formula & space group & functional & theoretical band-gap energy [eV] & observed \\
\hline
ordered ZnSe₀.₅Te₀.₅ & R3m & DFT-PBEsol & 0.51 & ZnSe0.5Te0.5 (alloy, F-43m): band gap 2.12 eV \\